Relaxed structures from a DFT study of an As vacancy near the interface of pseudomorphic In0.5Al0.5As on In0.5Ga0.5As(001)

They can include metastable forms and reference structures, such as a clean host or a free molecule. Learned potentials proposed many of the starting structures, and made any amorphous part.

A periodic cell (Al48As191Ga48In96, charge -2, net moment 1 μB), relaxed in HSE06:
383
Lattice="11.8138 11.8138 0 -11.8138 11.8138 0 0 0 35.1779" pbc="T T T"
As 4.313 19.25 0.647
As -4.333 4.454 0.692
As 1.587 4.451 0.676
As -1.614 7.411 0.684
As 4.298 7.399 0.678
As 7.492 10.346 0.682
As -10.215 10.358 0.67
As -4.329 10.373 0.659
As 1.574 10.363 0.687
As -7.507 13.317 0.667
As -1.621 13.317 0.66
As 4.303 13.326 0.698
As 10.212 13.311 0.684
As -4.327 16.259 0.665
As 1.573 16.261 0.663
As -1.596 19.212 0.682
In -0.001 0.016 2.135
Ga 2.946 2.969 2.139
In -5.928 5.949 2.129
In -0.011 5.926 2.133
In 5.9 5.921 2.131
Ga -8.865 8.882 2.141
Ga -2.976 8.892 2.138
Ga 2.94 8.877 2.143
Ga 8.856 8.873 2.148
In -5.92 11.84 2.13
In -0.027 11.845 2.131
In 5.898 11.827 2.139
Ga -2.971 14.788 2.137
Ga 2.933 14.799 2.149
In -0.005 17.737 2.142
Ga -2.964 2.972 2.15
As -1.596 4.449 3.617
As 4.311 4.446 3.614
As -4.329 7.404 3.615
As 1.579 7.395 3.616
As -7.5 10.357 3.614
As -1.605 10.36 3.613
As 4.308 10.352 3.616
As 10.224 10.353 3.615
As -10.228 13.302 3.616
As -4.326 13.304 3.615
As 1.574 13.307 3.614
As 7.488 13.301 3.618
As -1.598 16.258 3.614
As 4.305 16.278 3.612
As -4.324 19.205 3.616
As 1.589 19.212 3.615
In -0.006 2.965 5.078
Ga -2.963 5.923 5.078
Ga 2.946 5.917 5.079
In -5.916 8.877 5.083
In -0.013 8.876 5.074
In 5.9 8.871 5.077
Ga -8.865 11.825 5.083
Ga -2.965 11.829 5.084
Ga 2.942 11.828 5.077
Ga 8.857 11.824 5.081
In -5.915 14.78 5.08
In -0.011 14.782 5.083
In 5.895 14.787 5.071
Ga -2.959 17.73 5.082
Ga 2.946 17.739 5.088
In -0.003 20.686 5.08
As 4.312 13.303 6.547
As -4.323 4.439 6.551
As 1.587 4.436 6.554
As -1.595 7.395 6.552
As 4.313 7.39 6.552
As -10.225 10.343 6.557
As -4.322 10.346 6.558
As 1.583 10.345 6.551
As 7.494 10.343 6.552
As -7.499 13.299 6.556
As -1.595 13.299 6.557
As 10.222 13.299 6.553
As -4.32 16.25 6.556
As 1.585 16.253 6.556
As -1.591 19.205 6.554
As 4.314 19.209 6.559
In -0.003 0.005 8.022
Ga -2.958 2.959 8.019
Ga 2.95 2.957 8.023
In -5.91 5.913 8.022
In -0.005 5.913 8.018
In 5.903 5.912 8.021
Ga -8.864 8.866 8.028
Ga -2.958 8.866 8.024
Ga 2.949 8.865 8.018
Ga 8.858 8.864 8.021
In -5.912 11.82 8.026
In -0.005 11.819 8.021
In 5.902 11.822 8.014
Ga -2.958 14.772 8.025
Ga 2.949 14.773 8.021
In -0.004 17.727 8.025
As -1.59 4.431 9.49
As 4.318 4.43 9.493
As -4.317 7.384 9.495
As 1.59 7.383 9.491
As -7.496 10.337 9.499
As -1.589 10.337 9.494
As 4.318 10.338 9.487
As 10.224 10.337 9.493
As -10.224 13.29 9.496
As -4.317 13.29 9.497
As 1.59 13.29 9.492
As 7.496 13.29 9.49
As -1.589 16.244 9.496
As 4.318 16.244 9.493
As -4.317 19.197 9.493
As 1.59 19.197 9.498
In -0.001 2.952 10.963
Ga -2.952 5.903 10.963
Ga 2.953 5.904 10.962
In -5.906 8.857 10.968
In 0.001 8.857 10.962
In 5.906 8.86 10.96
Ga -8.861 11.811 10.967
Ga -2.953 11.81 10.966
Ga 2.954 11.809 10.959
Ga 8.86 11.811 10.961
In -5.908 14.766 10.966
In 0.001 14.764 10.965
In 5.907 14.764 10.962
Ga -2.954 17.718 10.965
Ga 2.955 17.716 10.966
In -0.001 20.673 10.966
As -4.312 4.422 12.432
As 1.593 4.424 12.432
As -1.584 7.374 12.431
As 4.321 7.377 12.43
As -10.221 10.33 12.437
As -4.311 10.329 12.436
As 1.595 10.329 12.43
As 7.499 10.331 12.432
As -7.493 13.283 12.435
As -1.584 13.282 12.435
As 4.322 13.279 12.429
As 10.227 13.283 12.432
As -4.313 16.237 12.434
As 1.596 16.234 12.437
As -1.587 19.19 12.434
As 4.322 19.187 12.438
In 0.004 5.898 13.906
Ga -2.946 8.847 13.905
Ga 2.958 8.85 13.903
In -5.903 11.804 13.907
In 0.006 11.801 13.905
In 5.91 11.804 13.906
Ga 2.961 14.75 13.904
Ga -8.857 14.758 13.905
Ga -2.949 14.756 13.905
Ga 8.864 14.757 13.905
In -5.905 17.712 13.905
In 0.003 17.71 13.906
In 5.913 17.707 13.909
Ga -2.952 20.664 13.904
Ga 2.957 20.662 13.907
In 0.001 23.619 13.907
As -1.581 4.413 15.371
As 4.325 4.414 15.371
As -4.305 7.368 15.373
As 1.599 7.371 15.372
As -7.488 10.32 15.373
As -1.576 10.316 15.372
As 4.325 10.319 15.371
As 10.227 10.322 15.372
As -10.218 13.279 15.372
As -4.308 13.276 15.373
As 1.601 13.272 15.373
As 7.502 13.279 15.373
As -1.582 16.227 15.372
As 4.332 16.215 15.373
As -4.312 19.185 15.371
As 1.596 19.182 15.375
Ga -2.939 5.889 16.847
Ga 2.961 5.889 16.843
In -5.896 8.843 16.847
Ga -8.854 11.796 16.842
Ga -2.941 11.792 16.84
Ga 2.963 11.791 16.847
Ga 8.863 11.798 16.843
In 0.009 14.747 16.845
In -5.899 14.75 16.849
Ga -2.949 17.703 16.842
Ga 2.964 17.691 16.835
In 0.001 20.657 16.849
In 0.009 2.939 16.851
In 0.013 8.842 16.856
In 5.91 8.841 16.851
In 5.919 14.745 16.865
As -4.293 4.411 18.322
As 1.608 4.41 18.313
As -1.572 7.355 18.319
As 4.324 7.358 18.315
As -10.215 10.318 18.308
As -4.295 10.311 18.309
As 1.614 10.308 18.323
As 7.505 10.317 18.312
As -7.489 13.267 18.31
As -1.577 13.264 18.307
As 4.324 13.259 18.324
As 10.226 13.272 18.31
As -4.302 16.222 18.312
As 1.606 16.219 18.309
As -1.591 19.177 18.312
As 4.329 19.161 18.298
Al -2.929 2.936 19.791
In -5.886 5.891 19.794
In 0.023 5.881 19.804
Al -2.933 8.835 19.779
Al 2.969 8.823 19.797
In -5.89 11.79 19.782
In 0.017 11.789 19.788
In 5.907 11.77 19.806
Al -8.845 14.743 19.78
Al -2.94 14.737 19.773
Al 2.962 14.742 19.782
In -5.9 17.689 19.793
In 0.004 17.691 19.779
Al 2.961 20.631 19.752
Al -2.955 20.651 19.782
In 0.004 23.61 19.785
As 4.325 4.391 21.25
As -7.486 10.272 21.2
As -1.572 10.3 21.242
As 10.214 10.315 21.236
As -10.201 13.265 21.236
As -4.282 13.259 21.234
As 7.507 13.276 21.236
As -1.589 16.212 21.235
As 4.314 16.227 21.239
As -4.303 19.171 21.248
As 1.599 19.178 21.229
As -1.556 4.389 21.269
As 1.635 7.339 21.271
As -4.28 7.364 21.254
As 4.329 10.274 21.279
As 1.616 13.264 21.251
Al -2.913 5.885 22.718
In 0.027 8.827 22.723
In -5.882 8.851 22.724
Al -8.845 11.741 22.658
Al -2.927 11.78 22.711
Al 2.967 11.774 22.72
Al 8.857 11.796 22.701
In -5.884 14.724 22.724
In 0.002 14.738 22.721
In 5.914 14.753 22.714
Al -2.956 17.68 22.713
Al 2.957 17.709 22.705
In -0.006 20.644 22.712
In 0.072 2.937 22.769
Al 2.985 5.849 22.759
In 5.905 8.769 22.781
As -7.452 13.145 24.091
As -4.301 4.424 24.167
As -1.539 7.331 24.196
As -10.223 10.318 24.151
As -4.279 10.316 24.18
As 1.635 10.289 24.191
As 7.505 10.318 24.168
As -1.589 13.26 24.175
As 4.312 13.275 24.17
As 10.209 13.277 24.155
As -4.276 16.191 24.172
As 1.599 16.238 24.164
As -1.611 19.173 24.166
As 4.307 19.193 24.163
As 1.723 4.341 24.264
As 4.352 7.253 24.279
Al -2.943 2.949 25.631
In -5.9 5.911 25.631
Al -2.911 8.842 25.625
Al -8.85 8.875 25.634
In 0.013 11.78 25.629
In 5.909 11.795 25.641
Al 2.952 14.759 25.629
In -0.014 17.701 25.646
Al -2.976 20.642 25.641
In -0.03 23.594 25.625
In 0.097 5.863 25.669
Al 2.979 8.794 25.67
In -5.792 11.869 25.697
Al -8.646 14.597 25.68
Al -2.998 14.675 25.685
In -5.903 17.497 25.81
As -1.593 4.433 27.089
As -4.309 7.397 27.087
As -1.596 10.336 27.1
As 4.311 10.325 27.105
As 10.188 10.315 27.092
As -7.509 10.38 27.067
As -10.252 13.258 27.053
As 1.595 13.291 27.089
As 7.508 13.289 27.091
As -1.631 16.243 27.082
As 4.305 16.247 27.086
As -4.31 19.173 27.108
As 1.597 19.201 27.079
As 1.696 7.304 27.175
As -4.485 13.5 27.237
In -7.157 15.602 27.801
Al -3.026 11.915 28.443
In 0.029 2.966 28.544
Al -2.953 5.92 28.544
In 0.032 8.839 28.536
In -5.92 8.905 28.529
In -0.027 14.779 28.536
In 5.906 14.772 28.549
Al 2.947 17.732 28.549
In 5.911 8.84 28.569
Al 2.949 11.816 28.551
Al 8.864 11.817 28.561
Al -8.871 11.866 28.552
Al -3.019 17.668 28.609
In -0.009 20.669 28.553
Al 3.121 5.877 28.732
As -7.523 13.546 29.768
As -4.536 16.116 29.758
As -4.311 4.442 30.01
As -1.629 7.424 30.007
As 7.509 10.344 30.021
As -10.221 10.35 29.997
As -4.325 10.41 29.965
As 1.581 10.361 30.022
As -1.648 13.32 29.984
As 4.302 13.301 30.015
As 10.22 13.31 30.009
As 1.589 16.253 30.004
As -1.617 19.197 30.007
As 4.304 19.222 29.999
As 1.535 4.48 30.063
As 4.33 7.483 30.147
In -5.953 12.018 31.272
Al -3.073 14.868 31.329
Al 2.932 2.965 31.425
Al -2.994 8.924 31.439
In -0.044 11.86 31.436
In -5.829 17.673 31.393
In 0.002 0.011 31.466
Al -2.957 2.966 31.473
In -5.914 5.932 31.458
In -0.062 5.946 31.494
Al -8.86 8.898 31.46
Al 2.937 8.934 31.53
Al 8.863 8.862 31.481
In 5.904 11.822 31.472
Al 2.941 14.784 31.469
In -0.01 17.741 31.465
As -7.49 10.457 32.831
As 4.292 4.469 32.892
As -4.323 7.423 32.921
As 1.571 7.413 32.947
As -1.624 10.374 32.922
As 10.21 10.357 32.939
As -10.223 13.312 32.929
As -4.331 13.348 32.87
As 1.575 13.31 32.929
As 7.5 13.303 32.941
As -1.653 16.263 32.88
As 4.3 16.267 32.931
As -4.315 19.198 32.931
As 1.604 19.22 32.926
As -1.641 4.454 32.962
As 4.299 10.398 32.984
In -5.935 8.945 34.323
Al -2.995 11.864 34.35
In -5.933 14.801 34.345
In -0.045 14.804 34.35
In -0.008 2.974 34.383
Al -2.988 5.941 34.404
Al 2.949 5.921 34.374
In -0.029 8.896 34.386
In 5.901 8.863 34.38
Al -8.861 11.84 34.37
Al 8.855 11.827 34.402
Al 2.931 11.862 34.419
In 5.898 14.788 34.389
Al -2.956 17.739 34.384
Al 2.945 17.746 34.392
In -0.001 20.689 34.388

A periodic cell (Al48As191Ga48In96, charge -3), relaxed in HSE06:
383
Lattice="11.8138 11.8138 0 -11.8138 11.8138 0 0 0 35.1779" pbc="T T T"
As -4.343 4.453 0.703
As 1.586 4.45 0.673
As -1.616 7.413 0.685
As 4.297 7.397 0.674
As 7.49 10.342 0.683
As -10.216 10.359 0.674
As -4.327 10.374 0.659
As 1.572 10.362 0.689
As -7.506 13.32 0.663
As -1.62 13.316 0.661
As 4.301 13.323 0.702
As 10.211 13.313 0.686
As -4.328 16.257 0.663
As 1.581 16.261 0.675
As -1.597 19.215 0.685
As 4.316 19.254 0.654
In -0.002 0.016 2.134
Ga 2.947 2.969 2.133
In -0.012 5.925 2.128
In 5.899 5.92 2.125
In -5.933 5.95 2.137
Ga -8.866 8.883 2.142
Ga -2.977 8.894 2.137
Ga 2.941 8.874 2.139
Ga 8.856 8.874 2.149
In -5.921 11.843 2.126
In -0.028 11.844 2.131
In 5.899 11.825 2.138
Ga -2.971 14.789 2.132
In -0.005 17.738 2.141
Ga -2.965 2.971 2.151
Ga 2.937 14.797 2.155
As 4.311 4.446 3.612
As -1.596 4.45 3.617
As -4.328 7.406 3.618
As 1.579 7.394 3.615
As -7.5 10.36 3.615
As -1.605 10.361 3.616
As 4.307 10.351 3.616
As 10.223 10.354 3.618
As -10.227 13.303 3.616
As -4.326 13.305 3.614
As 1.574 13.306 3.618
As 7.488 13.3 3.62
As -1.599 16.259 3.614
As 4.304 16.277 3.622
As -4.325 19.204 3.615
As 1.588 19.211 3.619
In -0.006 2.966 5.076
Ga -2.962 5.924 5.079
Ga 2.947 5.917 5.076
In -5.917 8.879 5.083
In -0.012 8.875 5.072
In 5.9 8.87 5.076
Ga -8.866 11.827 5.082
Ga -2.966 11.831 5.083
Ga 2.942 11.826 5.077
Ga 8.856 11.825 5.082
In -5.915 14.781 5.076
In -0.012 14.783 5.082
In 5.897 14.786 5.074
Ga -2.96 17.731 5.08
Ga 2.943 17.739 5.092
In -0.004 20.687 5.081
As 4.311 13.302 6.55
As -4.321 4.44 6.553
As 1.587 4.436 6.554
As -1.594 7.396 6.553
As 4.313 7.391 6.552
As -10.225 10.345 6.558
As -4.322 10.347 6.559
As 1.583 10.344 6.552
As 7.493 10.342 6.553
As -7.499 13.3 6.556
As -1.596 13.301 6.558
As 10.222 13.3 6.554
As -4.321 16.25 6.556
As 1.583 16.253 6.56
As -1.592 19.206 6.555
As 4.314 19.211 6.561
In -0.003 0.007 8.022
Ga -2.957 2.96 8.02
Ga 2.95 2.959 8.023
In -5.91 5.914 8.023
In -0.004 5.914 8.017
In 5.903 5.913 8.02
Ga -8.864 8.868 8.029
Ga -2.957 8.867 8.023
Ga 2.949 8.864 8.018
Ga 8.857 8.865 8.022
In -5.912 11.822 8.025
In -0.005 11.819 8.021
In 5.902 11.822 8.015
Ga -2.959 14.773 8.025
Ga 2.949 14.773 8.022
In -0.006 17.728 8.026
As -1.588 4.432 9.491
As 4.318 4.431 9.494
As -4.316 7.385 9.495
As 1.59 7.384 9.491
As -7.496 10.34 9.499
As -1.589 10.338 9.495
As 4.317 10.338 9.488
As 10.224 10.338 9.494
As -10.223 13.292 9.496
As -4.317 13.292 9.498
As 1.589 13.291 9.493
As 7.497 13.291 9.491
As -1.591 16.245 9.497
As 4.317 16.245 9.494
As -4.317 19.198 9.494
As 1.59 19.199 9.499
In 0 2.954 10.964
Ga -2.951 5.905 10.962
Ga 2.954 5.905 10.963
In -5.906 8.859 10.968
In 0.001 8.858 10.962
In 5.905 8.86 10.962
Ga -8.86 11.813 10.968
Ga -2.953 11.812 10.966
Ga 2.954 11.809 10.96
Ga 8.86 11.812 10.963
In -5.908 14.767 10.967
In 0 14.765 10.965
In 5.908 14.765 10.963
Ga -2.955 17.719 10.966
Ga 2.954 17.718 10.967
In -0.001 20.674 10.968
As -4.31 4.424 12.43
As 1.594 4.425 12.433
As -1.583 7.375 12.431
As 4.321 7.377 12.431
As -10.22 10.332 12.436
As -4.311 10.331 12.436
As 1.596 10.329 12.43
As 7.499 10.332 12.431
As -7.492 13.285 12.436
As -1.585 13.283 12.435
As 4.322 13.279 12.428
As 10.228 13.284 12.432
As -4.314 16.238 12.436
As 1.595 16.236 12.435
As -1.587 19.191 12.434
As 4.323 19.189 12.436
In -5.897 5.897 13.907
In 0.006 5.9 13.908
Ga -2.945 8.849 13.905
Ga 2.958 8.85 13.905
In -5.902 11.807 13.91
In 0.006 11.802 13.906
In 5.909 11.804 13.907
Ga -8.856 14.76 13.908
Ga -2.949 14.757 13.908
Ga 2.96 14.751 13.902
Ga 8.865 14.759 13.905
In -5.905 17.713 13.908
In 0.003 17.711 13.908
Ga -2.953 20.665 13.906
Ga 2.958 20.665 13.908
In 0.003 23.622 13.909
As -1.58 4.415 15.371
As 4.325 4.415 15.374
As -4.304 7.372 15.372
As 1.6 7.372 15.374
As -7.488 10.323 15.373
As -1.575 10.316 15.371
As 4.326 10.319 15.372
As 10.228 10.324 15.369
As -10.217 13.282 15.374
As -4.308 13.279 15.375
As 1.6 13.274 15.371
As 7.502 13.281 15.37
As -1.582 16.228 15.373
As 4.334 16.217 15.364
As -4.312 19.186 15.373
As 1.597 19.185 15.372
Ga -2.939 5.892 16.847
Ga 2.963 5.891 16.85
In -5.894 8.847 16.849
Ga -8.852 11.801 16.846
Ga -2.94 11.793 16.842
Ga 2.961 11.791 16.848
Ga 8.863 11.8 16.843
In 0.009 14.747 16.847
Ga -2.949 17.704 16.847
Ga 2.97 17.693 16.828
In 0.002 20.66 16.849
In 0.01 2.943 16.856
In 0.013 8.844 16.858
In 5.91 8.84 16.856
In 5.916 14.746 16.86
In -5.899 14.753 16.855
As -4.299 4.416 18.313
As 1.609 4.412 18.317
As -1.571 7.356 18.319
As 4.326 7.356 18.32
As -10.214 10.321 18.306
As -4.295 10.317 18.31
As 1.614 10.309 18.323
As 7.507 10.319 18.309
As -7.489 13.27 18.314
As -1.577 13.263 18.307
As 4.326 13.259 18.318
As 10.226 13.273 18.307
As -4.302 16.225 18.315
As 1.617 16.218 18.297
As -1.588 19.179 18.31
As 4.33 19.163 18.292
Al -2.939 2.938 19.782
In -5.889 5.894 19.794
In 0.026 5.887 19.812
Al -2.933 8.838 19.779
Al 2.969 8.825 19.802
In -5.885 11.799 19.792
In 0.017 11.79 19.793
In 5.905 11.768 19.805
Al -8.842 14.749 19.791
Al -2.939 14.736 19.778
Al 2.966 14.741 19.779
In -5.898 17.689 19.809
In 0.019 17.693 19.767
Al 2.965 20.636 19.75
Al -2.955 20.651 19.783
In 0.005 23.613 19.788
As -7.487 10.277 21.198
As -1.574 10.3 21.242
As 10.216 10.316 21.234
As -10.205 13.27 21.237
As -4.288 13.272 21.246
As 1.623 13.264 21.248
As 7.503 13.278 21.228
As -1.566 16.212 21.214
As 4.315 16.227 21.237
As -4.297 19.177 21.249
As 1.606 19.181 21.223
As -1.575 4.396 21.254
As 4.326 4.393 21.263
As 1.641 7.339 21.278
As -4.288 7.372 21.25
As 4.336 10.27 21.277
Al -2.923 5.89 22.715
In 0.028 8.828 22.726
In -5.883 8.863 22.729
Al -8.837 11.753 22.664
Al -2.928 11.785 22.712
Al 2.971 11.768 22.717
Al 8.848 11.794 22.698
In 0.008 14.738 22.719
In 5.911 14.75 22.716
Al -2.928 17.677 22.694
Al 2.959 17.712 22.705
In 0.003 20.647 22.71
In 0.047 2.944 22.753
Al 3.002 5.862 22.784
In 5.889 8.748 22.8
In -5.878 14.747 22.764
As -10.223 10.325 24.148
As -7.473 13.166 24.107
As 10.197 13.275 24.147
As 1.683 4.347 24.239
As -4.306 4.426 24.166
As -1.554 7.338 24.19
As -4.291 10.336 24.185
As 1.645 10.28 24.19
As 7.507 10.311 24.161
As -1.574 13.255 24.17
As 4.314 13.268 24.17
As -4.228 16.216 24.154
As 1.604 16.24 24.163
As -1.599 19.178 24.158
As 4.305 19.2 24.163
As 4.402 7.214 24.314
In -5.903 5.916 25.632
Al -8.849 8.887 25.638
Al -2.921 8.853 25.621
In 0.022 11.772 25.626
In 5.91 11.779 25.642
In 11.751 11.757 25.621
Al 2.953 14.756 25.628
Al 8.865 14.759 25.631
In -0.012 17.705 25.647
Al -2.963 20.646 25.645
In 0.077 5.865 25.665
Al 2.999 8.766 25.654
In -5.799 11.902 25.715
Al -8.769 14.568 25.687
Al -2.988 14.679 25.672
In -5.836 17.408 25.911
As -1.606 4.431 27.091
As -4.314 7.404 27.089
As -1.601 10.34 27.097
As 4.313 10.307 27.104
As 10.179 10.31 27.101
As -7.513 10.395 27.073
As -10.313 13.207 27.063
As 1.6 13.285 27.09
As 7.503 13.283 27.091
As -1.621 16.245 27.083
As 4.304 16.248 27.086
As -4.261 19.183 27.095
As 1.6 19.208 27.08
As 1.664 7.319 27.166
As -4.465 13.519 27.245
In -7.351 15.768 27.579
Al -3.024 11.925 28.432
In 0.017 2.962 28.547
Al -2.96 5.923 28.544
In 0.018 8.846 28.53
In 5.918 8.801 28.549
In -5.919 8.922 28.531
Al 2.953 11.803 28.547
In -0.025 14.777 28.535
In 5.903 14.768 28.548
Al 8.854 11.809 28.568
Al -8.861 11.894 28.572
Al -3.004 17.676 28.62
Al 2.949 17.737 28.551
In -0.002 20.679 28.558
Al 3.02 5.861 28.742
As -7.488 13.605 29.713
As -4.492 16.095 29.764
As -4.316 4.441 30.013
As -1.641 7.43 30.011
As 7.496 10.327 30.019
As -10.212 10.357 30.003
As -4.33 10.43 29.97
As 1.584 10.352 30.021
As -1.641 13.321 29.99
As 4.301 13.295 30.015
As 10.204 13.306 30.016
As 1.594 16.252 30.006
As -1.599 19.205 30.019
As 4.305 19.23 30
As 1.481 4.471 30.108
As 4.316 7.452 30.126
In -5.984 12.053 31.243
Al -3.048 14.888 31.344
Al 2.942 2.949 31.398
Al -3.004 8.935 31.435
In -0.037 11.857 31.43
In -5.824 17.646 31.363
In 0 0.011 31.464
In -5.917 5.936 31.458
In -0.099 5.944 31.519
Al -8.857 8.906 31.467
Al 2.946 8.915 31.517
In 5.901 11.81 31.469
Al 2.943 14.782 31.468
Al 8.846 14.775 31.478
In 0 17.744 31.471
Al -2.951 20.673 31.483
As -7.484 10.465 32.833
As 4.289 4.463 32.882
As -4.326 7.426 32.924
As 1.566 7.409 32.945
As -1.624 10.377 32.921
As 10.208 10.358 32.943
As -10.22 13.311 32.926
As -4.328 13.346 32.861
As 1.58 13.306 32.932
As 7.491 13.296 32.945
As -1.629 16.268 32.903
As 4.3 16.268 32.934
As -4.321 19.186 32.922
As 1.612 19.222 32.935
As -1.669 4.449 32.984
As 4.296 10.388 32.983
In -5.937 8.951 34.321
Al -2.998 11.868 34.343
In -5.929 14.8 34.329
In -0.007 2.971 34.375
Al -3.003 5.943 34.415
Al 2.95 5.916 34.364
In -0.029 8.896 34.381
In 5.905 8.855 34.371
Al -8.863 11.838 34.367
Al 8.854 11.826 34.404
Al 2.933 11.857 34.417
In -0.032 14.801 34.36
In 5.895 14.787 34.39
Al -2.955 17.743 34.383
Al 2.95 17.747 34.398
In -0.001 20.691 34.386
